First-principles data

Compound; Symmetry; Method; Remark; Mixing energy relative to CuZn and NiZn in the P4/mmm structure [meV atom⁻¹]
Cu3NiZn4; I4/mmm; PET-OMat-S (machine-learned potential); doubtful: the cell and its end members may not have kept one structure; -0.546